Simulation summary

At the r2SCAN level, an O atom (bonded to 1 In and 2 Ga; 1.73 Å from the defect) at interstitial H (charge -1; as a hydroxyl; nearest metals Ga at 2.6 Å, Ga at 2.7 Å, Zn at 2.8 Å, In at 2.9 Å and In at 3.0 Å) in low-density a-InGaZnO₄ model with ρ = 5.53 g·cm⁻³ (remark: such values missed their lab check; a learned potential made the glass; metals trap two of the electrons, and in HSE06 such forms are almost never as stable as charge +1; includes a lasting rearrangement of the glass) shows a C_Q (e²qQ/h) of ¹⁷O of -4.43 MHz and a η (EFG) of 0.41.
According to PBEsol, the polar Pca2₁ phase of Hf₀.₅Zr₀.₅O₂ with 6.25 cat.% Gd and compensating vacancies on 1.56% of O sites ((111) film, -2% biaxial strain, Hf₁₅Zr₁₅Gd₂O₆₃ SQS cell, homogeneous polarization switching via Pbcm with O crossing the cation planes) (remark: not checked against measurements) has an energy barrier to polarisation reversal, ΔE_b of 132.3 meV per formula unit, an E_reversed − E_initial (dopants fixed in place) of 9.6 meV per formula unit and a P_s = ΔP/2 along the c axis of 65.0 μC/cm2.
According to PBEsol, C-substituted Pbca Hf₀.₅Zr₀.₅O₂ (antipolar orthorhombic), C/(all cations) = 3.12% (no applied stress, one SQS realization with cell contents Zr₁₆Hf₁₅CO₆₄) (remark: not checked against measurements) has an energy difference from the polar Pca2_1 phase, E − E(Pca2_1) of -10.7 meV per formula unit.
According to HSE06 on r2SCAN+rVV10 geometries, zinc blende AlN with Mg on 25% of the cation sites and Mo on 8.33% of the cation sites (stress-free, one quasi-random Al32Mg12Mo4N48 cell) (remark: not checked against measurements) has a ΔE_VBM with respect to the wurtzite phase (aligned at anion sites) of -0.41 eV and a CBO with respect to the wurtzite phase (anion-aligned, positive if higher than in wurtzite) of 0.39 eV.
At the HSE06 level, Ge on Si's site next to interstitial O in alpha-quartz SiO2 (P3221) (charge +1, spin 1/2, about C1 symmetry, nucleus: O with 1 O at 1.31 Å and 1 Si at 1.76 Å, part of the defect, 1.31 Å from the atom with the most spin) shows a p contribution to the site's PAW-sphere spin magnetisation of 0.375 electrons.
According to transition-state theory with Eckart tunneling on PW6B95-D3(BJ)//ωB97X-D3(BJ), CuI + SiH₂Cl₂ → Cu(SiH₂Cl)ClI (gas phase, oxidative addition) (remark: the same calculation in ωB97M-V missed its lab check on rates; needs a change of spin, so may be far slower; may be far slower at low pressure; a path in another spin may be far faster) has a log10 of the high-pressure-limit rate constant (cm³ molecule⁻¹ s⁻¹) for the triplet pathway at 100 °C of -40.1, a log10 of the high-pressure-limit rate constant (cm³ molecule⁻¹ s⁻¹) for the triplet pathway at 200 °C of -34.3, a log10 of the high-pressure-limit rate constant (cm³ molecule⁻¹ s⁻¹) for the triplet pathway at 300 °C of -30.5 and a log10 of the high-pressure-limit rate constant (cm³ molecule⁻¹ s⁻¹) for the triplet pathway at 400 °C of -27.9.
According to r2SCAN-D4//ωB97X-D3(BJ), the gas-phase dissociation HfF(NMe2)2 → HfF(NMe2) + NMe2 (remark: not checked against measurements) has a dissociation energy at 0 K of 4.09 eV.
At the r2SCAN-D4//ωB97X-D3(BJ) level, the gas-phase dissociative ionization e⁻ + Ta(NtBu)(NEtMe)2 → Ta(NEtMe)2 + NtBu⁺ (rearranged) + 2 e⁻ (remark: not checked against measurements) shows a 0 K thermochemical limit for the reaction of 11.75 eV.
At the B2GP-PLYP-D3(BJ)//ωB97X-D3(BJ) level, the gas-phase dissociative electron attachment e⁻ + SiMe3(dmp) → SiMe2(dmp)⁻ + CH3 (dmp: 3-dimethylaminopropyl) (remark: not checked against measurements) shows a 0 K thermochemical limit for the reaction of 2.98 eV.
At the scalar-relativistic r2SCAN level, a two-atom system of uncharged Co and Te in free space (most stable electronic state found within the spin-unrestricted approach) shows a number of unpaired electrons (n_α − n_β) at r = 1.4 Å of 3, a number of unpaired electrons (n_α − n_β) at r = 1.5 Å of 3, a number of unpaired electrons (n_α − n_β) at r = 1.6 Å of 3, a number of unpaired electrons (n_α − n_β) at r = 1.8 Å of 3, a number of unpaired electrons (n_α − n_β) at r = 2 Å of 3 and a number of unpaired electrons (n_α − n_β) at r = 2.2 Å of 3.
According to ωB97X-D3(BJ), the exchange reaction TaI₅(g) + SiH₂Cl₂(g) → TaClI₄(g) + SiH₂ClI(g) has a ΔS‡(298 K, 1 bar) relative to separated reactants on the singlet surface of -180.2 J/(mol K) and a vibrational zero-point component of Δ‡H on the singlet PES referenced to the separated reactants of 2.5 kJ mol⁻¹.
According to transition-state theory on ωB97M-V, the gas-phase reaction InCl2(NEtMe) → InCl2(NHMe) + C2H4 (remark: not checked against measurements) has a log10(k∞/s⁻¹) at 200 °C of -17.8, a log10(k∞/s⁻¹) at 300 °C of -12.3 and a log10(k∞/s⁻¹) at 400 °C of -8.4.